Computed values

compound & symmetry & method & remark & result \\
\hline
F8 Ra2 U1 & C2/m & r2SCAN+U & - & EFG tensor eigenvalue V$_{zz}$ for Ra 22.3 ×10²¹ V/m²; asymmetry parameter of the electric field gradient at Ra 0.98 \\
Na$_{2}$ZrSe$_{3}$ & C2/m & GW (G0W0@r2SCAN) & - & calculated minimum vertical gap between the valence and conduction bands 2.76 eV; Z$_{VBM}$ 0.76; Z$_{CBM}$ 0.76; calculated E$_{g}$ (with SOC) 2.49 eV; calculated min. direct gap (incl. SOC) 2.73 eV \\
AuScTe$_{2}$ & P2$_{1}$/c & r2SCAN+rVV10 shifted to the HSE06 gap & - & refractive index n at 23° from [100] (λ = 589 nm) 3.90; index of refraction at 589 nm for light polarized 51° from the c-axis 4.40; n (E ∥ b, λ = 589 nm) 4.98 \\
AgMgRuF$_{6}$ & P$\bar{3}$1c & r2SCAN & - & calculated minimum vertical gap between the valence and conduction bands 0.78 eV \\
SrPd$_{3}$B & I4mm & r2SCAN & - & real part of the relative permittivity at 633 nm 5.0; imaginary part of the relative permittivity at 633 nm 20 \\
Nb$_{2}$Ru$_{3}$Ir$_{3}$ & Pmmm & r2SCAN & - & color coordinate L* 82; a* value 0.00; CIELAB yellow-blue coordinate b* -6; CIELAB chroma C* 6 \\
Sc$_{2}$PdB$_{6}$ & Pbam & r2SCAN & - & mean Sc Bader volume 9.5 Å³; mean Pd Bader volume 14.3 Å³; mean B Bader volume 9.1 Å³ \\
YCo$_{3}$C & Pm$\bar{3}$m & r2SCAN & metallic, and in good metals electrons carry most of the heat & ratio of bulk modulus to shear modulus 2.11; P-wave velocity V$_{P}$ 5.85 km/s; shear wave velocity 3.15 km/s; mean acoustic wave velocity 3.52 km/s; Debye temperature 453 K; glass limit of κ$_{lat}$ 1.3 W/m-K \\